Computed values

When neutral Si_i in ordered Ge0.0625Si0.9375 [Pmm2] (32-atom simulation cell, Si-rich chemical potentials) is calculated with r2SCAN (remark: doubtful), the formation energy E_f is 4.24 eV.